Computed values

Compound; Functional; Remark; Distance to the nearest N atom (at its lowest site) [Å]; Height above the clean surface's outermost atom (at its lowest site) [Å]; Bader charge (at its lowest site) [e]; Magnitude of its Hirshfeld spin moment (at its lowest site) [μB]
a single Co adatom on bare ZrN(100); r²SCAN+rVV10; the program warned about an electronic state; 1.85; 1.69; -0.43; 2.39